Task: estimate the r²SCAN result for the L12 MnPd3 (111) surface (11.1 Å slab).
Answer: spin polarisation near the Fermi level -31.31 % and maximum local spin moment 4.252 μ_B

Task: estimate the r²SCAN result for a neutral vacancy on the Al sublattice (12-fold site) in Hf3CrAl2C2 (space group P3m1) (simulation box of 32 atoms) (remark: doubtful).
Answer: spin polarisation near the Fermi level -4.90 % and total spin magnetic moment of the cell 6.747 μ_B

Q: What does PBEsol give for Ru2CoNi2Al5 (space group P4/mmm)?
A: The spin polarisation near the Fermi level is 6.03 %, the polycrystalline shear modulus in the Voigt-Reuss-Hill approximation is 105.7 GPa, the Young's modulus (Voigt–Reuss–Hill average) is 267.9 GPa, the C11 is 285.1 GPa, the C12 is 152.5 GPa and the C13 is 129.0 GPa.

Q: What does r²SCAN give for the Hf5ZrCo4 (110) surface (space group P4/mmm) (4.4 Å slab) (remark: doubtful)?
A: The spin polarisation near the Fermi level is -15.24 %.

Q: What does r2SCAN+D3(BJ) give for a Te dopant on a Se site (next to 1 Sn and 2 Ta) in VSn2TaSe8 (space group P2/m) (on 1 of 16 sublattice sites) (remark: doubtful: the cells may differ in a second way, such as a distortion that only some of them made, so their differences needn't come from the stated change)?
A: The spin polarisation near the Fermi level is 37.14 %, the total spin magnetic moment of the cell is 2.611 μ_B and the maximum local spin moment is 1.650 μ_B.

Q: What does PBEsol give for the ErFe2Si2 (100) surface (space group I4/mmm) (3.9 Å slab)?
A: The spin polarisation near the Fermi level is -68.96 % and the maximum local spin moment is 2.455 μ_B.

Q: What does PBEsol give for a Ni dopant on a Fe site in RuFeIr6 (space group P4/mmm) (on 1 of 4 sublattice sites) (remark: doubtful: the cells may be in different spin or electronic states, so their differences needn't come from the stated change)?
A: The spin polarisation near the Fermi level is -0.42 % and the total spin magnetic moment of the cell is 3.317 μ_B.

Task: estimate the LDA result for a neutral Ti vacancy (site 1 of 2) in Ti3CoS6 (space group R-3) (30-atom cell) (remark: doubtful).
Answer: spin polarisation near the Fermi level -3.04 %

Task: estimate the r²SCAN result for the (100) surface of Hf2Co2Au (space group P4/mbm) (3.5 Å film) (remark: doubtful).
Answer: spin polarisation near the Fermi level -12.15 %

Task: estimate the HSE06 result for a (100) thin film of Ca2CuFeO3S (~8 Å thick, outermost Fe replaced by Co).
Answer: spin polarisation near the Fermi level 36.34 % and maximum local spin moment 3.861 μ_B

Task: estimate the r²SCAN result for NiAu (space group P4/nmm) (remark: doubtful).
Answer: spin polarisation near the Fermi level -56.15 %

Task: estimate the r²SCAN result for a Fe dopant on a Co site (4-fold site) in MgCo6AsP3 (space group P-6m2) (on 1 of 18 sublattice sites).
Answer: spin polarisation near the Fermi level -2.24 % and maximum local spin moment 0.964 μ_B

Task: estimate the r²SCAN result for the (110) surface of Ti5NiGa4 (space group P4/mmm) (3.9 Å film).
Answer: spin polarisation near the Fermi level 7.64 % and maximum local spin moment 0.935 μ_B

Q: What does HISS give for the (110) surface of ScHfRhCo (space group F-43m) (6.7 Å film)?
A: The spin polarisation near the Fermi level is 2.71 % and the maximum local spin moment is 1.766 μ_B.

Task: estimate the PBEsol result for Ba2SnPbOs2O12 (space group C2) (remark: doubtful: two programs disagree under PBEsol).
Answer: spin polarisation near the Fermi level 29.97 % and maximum local spin moment 0.699 μ_B

Q: What does r²SCAN give for the MnRh2Ga (110) surface (space group Fm-3m) (4.2 Å slab)?
A: The spin polarisation near the Fermi level is 30.61 % and the maximum local spin moment is 4.171 μ_B.